RbLiZnF6 (P312), +1.5% uniaxial strain along [0001], other dimensions held / BEEF-vdW / total energy per atom referenced to zero strain 0.031 meV atom⁻¹ / uniaxial stress (+ tensile, − compressive) 0.452 GPa
FeWV<sub>4</sub> (Cmmm, no. 65) / r²SCAN / DOS within ~0.2 eV of E<sub>F</sub> 0.511 states/eV per atom
silver cyanide (AgCN) (P6mm, no. 183) / PBEsol+D3(BJ) / harmonic mean of the directional hole effective masses 1.242 m₀
TaSi3Ge4 (Pm) / r²SCAN / density 5.093 g cm⁻³ / mean nearest-neighbour (NN) spacing 2.421 Å / a-axis length 5.793 Å / length of lattice vector b 3.911 Å / c-axis lattice parameter 7.997 Å / interaxial angle β in the conventional cell 90.00 °